First-principles data

## triclinic RbCu2SnCl8 (rubidium copper tin chloride) (space group P-1)
r2SCAN+rVV10 results
hole effective mass m_h* at 22° to the [10−1] axis: 2.6 m0
hole effective mass m_h* at 5° to the [101] axis: 7.5 m0

## orthorhombic Cs3TlTe4 (cesium thallium telluride) (space group Immm)
r2SCAN+rVV10 results
m*_h,b: 0.88 m0
hole effective mass along a: 5.7 m0
m_h* along c: 42 m0